Calculated properties

Task: estimate the r2SCAN+U+rVV10 result for NaVWCl6 (space group P312).
Answer: E_f -1.45 eV atom⁻¹

Q: What does DFT-r2SCAN give for trigonal Pb2SnF6 (space group P3, no. 143)?
A: The E_f is -2.46 eV atom⁻¹.

Q: What does r2SCAN+U+rVV10 give for orthorhombic TiICl2 (space group Cmcm, no. 63)?
A: The E_f is -1.54 eV atom⁻¹.

Q: What does DFT-r2SCAN give for hexagonal BaNb2(CN)6 (space group P6/mmm, no. 191)?
A: The E_f is 0.29 eV atom⁻¹.

Task: estimate the DFT-r2SCAN result for orthorhombic Na2SnCl4 (space group Imma, no. 74).
Answer: E_f -1.64 eV atom⁻¹

Q: What does r2SCAN+rVV10 give for SnGeTe2 (space group Cm)?
A: The E_f is -0.15 eV atom⁻¹.

Q: What does DFT-r2SCAN give for monoclinic HB3O5 (space group P2_1, no. 4)?
A: The E_f is -2.23 eV atom⁻¹.

Q: What does DFT-r2SCAN give for monoclinic Cd2Cr3RhSe8 (space group C2/c, no. 15)?
A: The E_f is -0.77 eV atom⁻¹.

Task: estimate the DFT-PBE result for hexagonal PrAgGe (space group P6_3mc, no. 186).
Answer: E_f -0.61 eV atom⁻¹

Task: estimate the DFT-r2SCAN result for WReB2 (space group Amm2).
Answer: E_f -0.22 eV atom⁻¹

Q: What does r2SCAN+U give for triclinic NaCo2MnO6 (space group P1, no. 1)?
A: The E_f is -1.49 eV atom⁻¹.

Task: estimate the r2SCAN+rVV10 result for trigonal LiLuTeSe (space group P-3m1, no. 164).
Answer: E_f -1.65 eV atom⁻¹